DFT results

1. ordered LaP0.25Sb0.25As0.5 in #65: BLYP (remark: doubtful: it includes the strain energy of another functional's geometry) mixing enthalpy with respect to Cmmm La4PAs3 and Cmmm La4PSb3 6.432 meV per atom
2. Sr4PbSe5 in I4/m, (100) surface, 9.8 Å film: HISS+SOC E_vac − E_VBM 4.73 eV
3. WTi3O8 in Immm, neutral Ti vacancy (site 2 of 2), 36-atom cell: DFT (r2SCAN) average displacement of first-nearest-neighbor atoms away from the defect site 0.127 Å, maximum change in position of a host atom 0.182 Å
4. Zr3PdCu2Al3 in #157: optB88-vdW N(E) within ~0.4 eV of EF 0.577 states/eV per atom
5. YLuO3 in R-3: DFT (r2SCAN) conduction-band effective mass 0.47 m₀
6. beta-CuCNS in #160, Al_Cu center, 1 in every 8 substituted: DFT-PBEsol energy of substitution 1.59 eV
7. Mn2ZnO6 in P-31m: hybrid DFT (HSE06) N(E) within ~0.4 eV of EF 0.176 states/eV per atom, spin polarization ratio near the Fermi energy 100 %, maximum local spin moment 2.682 Bohr magnetons
8. BaMgAuZn in R3m, (11-20) surface, 4.7 Å film: DFT-PBEsol surface energy 0.69 J/m²
9. Ca6NiAs2(10-10) in #189, 13.6-Å-thick slab: DFT-PBEsol N(E) within ~0.2 eV of EF 0.511 states/eV per atom
10. WPt6Au in #123, neutral Pt_W center, 32-atom simulation cell: DFT (r2SCAN) N(E) within ~0.4 eV of EF 0.825 states/eV per atom
11. CdTe (cadmium telluride) in #59: hybrid DFT (HSE06) calculated minimum direct band gap 1.562 eV [measured: CdTe (F-43m): band gap = 1.4 eV (298 K, direct)]
12. Co3PdPtNi3 in #69: PET-OMat-S (machine-learned potential) bulk modulus 177 GPa
13. Hf2PtSe4Te2, neutral Pt_Se center (site 3 of 4) in a sheet, 27-atom simulation cell: DFT (r2SCAN) E_vac − E_VBM 5.04 eV
14. LaRhGa6 in #123: DFT (r2SCAN) N(E) within ~0.4 eV of EF 0.310 states/eV per atom
15. LaNbPO(100) in #129, 10.0-Å-thick slab: hybrid DFT (HSE06) (remark: doubtful: it includes the strain energy of another functional's geometry) surface energy 1.44 J/m²
16. Ti5NbRu6 in #71: DFT-PBEsol average volume per atom 14.4 A^3/atom
17. TiV2Si6(001) in #21, 6.4-Å-thick slab: DFT (LDA) N(E) within ~0.2 eV of EF 0.840 states/eV per atom, spin polarization ratio near the Fermi energy -3.88 %, maximum local spin moment 0.756 Bohr magnetons
18. BaAuNiSn2, film, in (100) orientation,, thickness: approx. 9 Å, indexing: ordered cell: hybrid DFT (HSE06) calculated Eg 0.00 eV
19. RaGaAs in P3m1, (11-20) surface, 8.7 Å film: HISS EA 2.67 eV
20. Ca2WO5 in #5: DFT-PBEsol average volume per atom 14.8 A^3/atom
21. Sc4Zr(110) in #87, 5.1-Å-thick slab: HISS calculated Eg 0.00 eV
22. Fe3Pd2Pt2Ni2 in #8: optB88-vdW calculated Eg 0.00 eV
23. TiNb7 in I4/mmm, Zr substituting for Nb (site 1 of 3), 1 in 28: DFT (r2SCAN) energy of substitution 0.42 eV
24. PtSnNb2S8, neutral S vacancy (site 1 of 8) in a sheet, 36-atom cell: mBEEF N(E) within ~0.4 eV of EF 0.297 states/eV per atom